r2SCAN meta-GGA gives rock-salt NaF (Fm-3m) a hole effective mass (harmonic mean over directions) of 2.452 m_e.

DFT (PBEsol) predicts that the (001) rock salt hafnium nitride surface (20.4 Å thick film) (remark: doubtful: it includes the strain energy of another functional's geometry) has a surface formation energy of 1.7 J m⁻².